First-principles data

With GGA-PBEsol, we obtain for Ga2Al2PAs3 in P3m1, trigonal a V/N of 22 Å3/atom.

With HSE, we obtain for stannite Cu2CdGeTe4 a V/N of 29 Å3/atom.

Calculations on MgAgScTe3 in Cm, monoclinic with PET-OMat-S (machine-learned potential) yield a V/N of 35 Å3/atom.

Calculations on CaAgSeCl in R-3m, rhombohedral (+1.5% biaxial strain parallel to (0001)) with rVV10 yield a V/N of 25 Å3/atom.

Calculations on kesterite Ag2ZnGeS4 in I-4 with GGA-PBEsol yield a V/N of 21 Å3/atom.

With GGA-PBEsol, we obtain for MgHfN2 in R-3m, rhombohedral (P = 10 GPa) a V/N of 11 Å3/atom.

With PET-OMat-S (machine-learned potential), we obtain for BaAuGa2Si in I4mm, tetragonal a V/N of 23 Å3/atom.

Calculations on Sc2InGaO6 in P-3m1, trigonal (P = 1.5 GPa) with r²SCAN yield a V/N of 12 Å3/atom.